DFT-PBE predicts that a neutral Ge vacancy (4-fold site) in CaBe2Ge2 (space group P4/nmm) (30-atom cell) has a mean outward shift of the defect site's first shell of neighbours of 0.041 Å and a largest shift of a host atom of 0.105 Å.
DFT-PBE predicts that the neutral Ge vacancy (V_Ge) (site 2 of 4) in Ge1 Si1 (space group No. 1) (cell size N_atoms = 32) has a mean outward shift of the defect site's first shell of neighbours of -0.284 Å and a largest shift of a host atom of 0.550 Å.